DFT results

According to DFT-HSE06, Al4As2CdPSbSe (No. 6) has an energy of mixing from CdAl4SbAs3Se and CdAl4SbP3Se in the Pm structure of -0.211 meV/atom.

According to r2SCAN+D3(BJ), Al8AsCd2P5Sb2Se2 (No. 6) (remark: doubtful: it includes the strain energy of another functional's geometry) has an energy of mixing from CdAl4SbAs3Se and CdAl4SbP3Se in the Pm structure of -0.161 meV/atom.